First-principles data

crystal; symmetry; case; theory; remark; result
am-InGaZnO4; -; "O atom (bonded to 3 In; 3.11 Å from the defect) (the higher in coupling of 2 such) at an O vacancy with one H 2.6 Å away (charge -1; as H on metal; the missing O was bonded to 1 In, 1 Ga and 1 Zn; the metals nearest to the vacant site are In at 1.5 Å, Ga at 1.6 Å, Ga at 2.6 Å, Ga at 3.5 Å and Ga at 3.6 Å)"; LAK on r2SCAN geometries; "such values missed their lab check; a learned potential made the glass; the structure isn't a minimum in HSE06; metals trap two of the electrons, and in HSE06 such forms are almost never as stable as charge +1"; electric quadrupole coupling constant C_Q of the O-17 nucleus 4.66 MHz
amorphous In-Ga oxide (In:Ga = 2:1); -; "H atom (neighbours Ga at 1.77 Å (which has 4 O), Ga at 1.79 Å (4 O); nearest O at 2.60 and 2.70 Å) at an O vacancy holding one H (charge +1; as H on metal; the missing O was bonded to 1 In and 2 Ga; nearest metals Ga at 1.8 Å, Ga at 2.0 Å, In at 2.6 Å, In at 3.3 Å and In at 3.3 Å)"; HSE06 on r2SCAN geometries; "such values missed their lab check, which had only other elements; a learned potential made the glass"; "C_Q(²H) 0.072 MHz; asymmetry parameter η of the electric field gradient tensor 0.08"
MgO; Fm-3m; B on Mg's site next to Sc on Mg's site, charge +1, spin 1/2, about Cs symmetry, nucleus: Mg with 6 O at 2.04 to 2.12 Å and 1 B at 2.53 Å, 2.53 Å from the atom with the most spin; DD-PBE0 on HSE06 geometries; the isotropic part lacks core polarization; "²⁵Mg isotropic hyperfine coupling constant -3.09 MHz; b(²⁵Mg) = (A∥ − a)/2 -0.15 MHz"
monoclinic HfO2; P21/c; C on O's site next to S on O's site, charge +1, spin 1/2, on the O site with 3 Hf at a mean 2.08 Å and the O site with 3 Hf at a mean 2.08 Å, about C1 symmetry, nucleus: O with 3 Hf at 2.04 to 2.14 Å, 2.77 Å from the atom with the most spin; r2SCAN on HSE06 geometries; -; "¹⁷O quadrupole coupling constant 0.66 MHz; spin density integrated over the atom's Voronoi cell 0.023 electrons"
V_Si near the interface of HfO2-capped SiO2 on Si(001); -; interface 1, upper Si (001) face/SiO2, 7.2 Å on the Si side, 4 Si coordination at the site, E_F = E_V of Si, vs. Si; r²SCAN; "one site in one model; a nearby site is lower; a lower state of another sort isn't counted; not checked against measurements"; "ΔE_f, charge state +2 4.17 eV; ΔE_f, charge state +1 3.87 eV; ΔE_f, charge state 0 3.96 eV"
amorphous In-Ga-Zn oxide (In:Ga:Zn = 2:1:3); -; "O atom (bonded to 2 In and 2 Zn; 2.77 Å from the defect) at an O vacancy (charge +2; the missing O was bonded to 2 In and 1 Zn; nearest metals Zn at 2.1 Å, In at 2.4 Å, In at 2.8 Å, Zn at 3.1 Å and Zn at 3.1 Å)"; r²SCAN; "such values missed their lab check; a learned potential made the glass; includes a lasting rearrangement of the glass"; "electric quadrupole coupling constant C_Q of the O-17 nucleus -2.13 MHz; asymmetry parameter η of the electric field gradient tensor 0.04"
reconstructed amorphous SiO2 surface with free OH, with 2.8 HCl/nm² added; -; recoil ejection of HCl from the surface, non-covalently held HCl, kicked as one body along the outward surface normal, Cl depth 1.35 Å from the topmost atom, 1.45 nm² cell, 0 K; r²SCAN; a learned potential made the glass; "intra-group Cl-H bond length in the unkicked structure 1.36 Å; H-O distance at its nearest contact with the surface (before the kick) 1.53 Å; total Bader charge of the group before recoil -0.04 e; q_Bader of the kicked Cl (before the kick) -0.52 e"
Si–Si bond rupture in aqueous medium with HF as the etching species (silicon represented by the cluster SiF3–SiH2SiH3); -; 3 additional explicit water molecules, 1 M etchant, associative mechanism; r2SCAN-D4/SMD//B3LYP-D4; "this method missed its lab check; the change with temperature is unreliable; B3LYP-D4 and ωB97M-V disagree, so the saddle may be misplaced"; log10 of the pseudo-first-order Eyring rate constant per bond in s⁻¹ at 80 °C and 1 mol/L etchant -0.9
gallium arsenide (GaAs); F-43m; substitutional O on the As site at the As core of a Lomer dislocation, Burgers vector 1/2⟨110⟩, line along ⟨110⟩, glide plane (001), core structure: 5/7 ring, one defect per 16.0 Å of line; r²SCAN; "this method missed its lab check in Si; includes the potential of a charged line, which depends on the cell; the crystal between the cell's cores is strongly sheared"; binding energy to the dislocation in charge state -1 (positive = attractive) 2.03 eV
Nb diffusion along the Σ13 (431)[-111] symmetric tilt grain boundary in bcc Mo; -; -; GGA-PBEsol; the same calculation in r2SCAN missed its lab check; E_segr vs the solute in its ground-state site in bulk Mo (<0 = bound) -0.28 eV
baddeleyite (zirconia); -; defect pair of Ta replacing Zr and Ga replacing Zr, charge +1, spin 1/2, about C1 symmetry, nucleus: Ta with 7 O at 1.95 to 2.26 Å, part of the defect, 4.1 Å from the atom with the most spin; r2SCAN on HSE06 geometries; a lower, rearranged state exists; spin density integrated over the atom's Voronoi cell -0.001 electrons
hydroxylated alpha-phase Al2O3(0001) carrying 5.1 on-top OH and 5.1 bridging OH per nm²; -; etch step *Al + *OH + HBr(g) → *Al-Br + H2O(g) (HBr turning OH into H2O), simulation cell of 1.37 nm²; rev-vdW-DF2//r2SCAN+rVV10; "not checked against measurements; a barrierless path may exist; a higher saddle may lie on the way; other bonds change too; the saddle covers only a later part of the step; the saddle covers only part of the step"; backward barrier from the surface-bound products 0.12 eV
amorphous Al2O3 film with Mo(110) top and bottom electrodes and 6.2 × 10¹⁴ cm⁻² of extra oxygen; -; "Mo atom (bonded to 1 O at 2.08 Å, 1 H at 2.13 Å and 6 Mo at 2.58 to 3.20 Å; bonded to the added H; in the electrode's outer plane) at H on O's site (1.0 Å outside the electrode's outer plane) in a stack"; PBEsol ΔSCF on r2SCAN geometries; "atoms' shifts narrowly missed their lab check; one small model of the interface; the stack has a lower, rebuilt form"; "Mo 3d5/2 XPS peak position in binding energy (E_F = 0, calibrated to one measured peak) 228.15 eV; Mo 3d XPS chemical shift from the mean line of the electrode interior in the defect-free stack 0.02 eV; Mo 3d initial-state shift with respect to the average binding energy in the electrode interior of the defect-free stack 0.09 eV; core-hole relaxation part of the Mo 3d chemical shift with respect to the average line inside the electrode in the pristine structure -0.07 eV"
C-for-Si substitution at the (111) twin boundary of MnP-structure NiSi; -; 0.88 at/nm² of solute; r²SCAN; not checked against measurements; E_seg (best site, relative to the matching site in bulk NiSi, negative if bound) -1.15 eV
alpha-quartz germanium dioxide; P3121; defect pair of P replacing Ge and Al replacing Ge, charge 0, C1 symmetry, local vibrational mode: the 3rd highest of 12, mainly a stretch of O-P; PBEsol at r2SCAN's lattice; its lab check passed, but had no case like this; wave number within the harmonic approximation 1020 cm⁻¹
indium zinc oxide (amorphous, 2 In per 1 Zn); -; "O atom (neighbours Zn at 2.13 Å (which has 4 O), In at 2.16 Å (6 O), In at 2.16 Å (5 O), In at 2.24 Å (6 O); 1.73 Å from the defect) at an O vacancy (charge +2; the missing O was bonded to 3 In and 1 Zn; nearest metals Zn at 2.0 Å, In at 2.4 Å, In at 2.5 Å, In at 2.6 Å and In at 3.3 Å)"; LAK ΔSCF on r2SCAN geometries; "not checked against measurements; a learned potential made the glass; without the cell's charged background, about 0.2 eV higher per unit of positive charge"; oxygen 1s core-level binding energy minus its mean value in the film without defects 0.53 eV